Simulation summary

## Ru4CoNi2 intermetallic in Fmm2, no. 42
BEEF-vdW results
net magnetization: 0.14 Bohr magnetons per atom

## Mn4Pd8MgInBi2 in C2/m, no. 12
DFT-PBEsol results
calculated density: 10.40 g/cm3
average nearest-neighbor distance: 2.679 Å
a: 15.14 Å
b-axis length: 4.479 Å
unit-cell edge length c: 7.782 Å
conventional-cell β: 99.74 degrees

## Nb4SnC2S in P-6m2
DFT-r2SCAN results
density of electronic states g(E) within roughly 0.2 eV on either side of the Fermi level: 0.418 states/eV per atom

## Ni6AuAg3In2 intermetallic in P3m1, no. 156
LAK results
density of electronic states g(E) within roughly 0.4 eV on either side of the Fermi level: 1.007 states/eV per atom

## TaZnAl2 intermetallic in P4/mmm, no. 123, neutral Ta monovacancy, 32-atom cell, from the pure elements
MACE-MPA-0 (machine-learned potential) results
ΔEf: 0.29 eV

## NiCu3O6 (nickel copper oxide) in Cmmm, no. 65, Mn replacing Cu (site 1 of 2), 1 in 9
DFT-PBEsol results
remark: doubtful: two programs disagree under PBEsol
maximum atom-resolved spin moment: 2.264 μ_B

## Sc3InC (scandium indium carbide) in R-3m, no. 166, Tl replacing In, 1 in 7
r²SCAN+SOC results
remark: doubtful: the average over energy may be far from the value at the Fermi level itself, and can even change the other way
density of electronic states g(E) within roughly 0.4 eV on either side of the Fermi level: 0.209 states/eV per atom

## Co6PdNi intermetallic in P3m1, no. 156, (11-20) face, 6.3 Å film
DFT-HSE06 results
computed VBM–CBM gap: 0.00 eV

## La2YScO6 (lanthanum yttrium scandium oxide) in Pm, no. 6, neutral O monovacancy (site 3 of 6), 30-atom cell, from the pure elements
DFT-HSE06 results
remark: doubtful: it includes the strain energy of another functional's geometry
ΔEf: 6.14 eV

## SrPd2GaSi (strontium palladium gallium silicide) in P4/nmm, no. 129, (100) face, 8.6 Å film
DFT (LDA) results
workfunction: 3.82 eV

## scheelite-type barium tungsten oxide in I41/a, no. 88, Cs replacing Ba, 1 in 4
DFT (LDA) results
remark: doubtful: it includes the strain energy of another functional's geometry
substitution energy E_sub: 5.93 eV

## BaMgGa3 intermetallic in I-4m2, no. 119, (100) face, 11.3 Å film
DFT-HSE06 results
workfunction: 3.52 eV

## Pt2Sn3 intermetallic in P63/mmc, no. 194, Ag replacing Sn (10-fold site), 5.56% Ag
r²SCAN+D3(BJ) results
density of electronic states g(E) within roughly 0.4 eV on either side of the Fermi level: 0.303 states/eV per atom

## Sn3S5Se, P replacing S (site 2 of 2) in a sheet, 1 in 20
HISS results
remark: doubtful
ionization potential: 7.08 eV

## BaZn2InSn in P4/nmm, (100) surface, 9.3 Å film
DFT-PBEsol results
computed VBM–CBM gap: 0.00 eV

## CaPb4TeSe4 in I4/m, no. 87
DFT-HSE06 results
formation energy referenced to the I4/m phases of CaPb4Te5 and CaPb4Se5: 15.92 meV per atom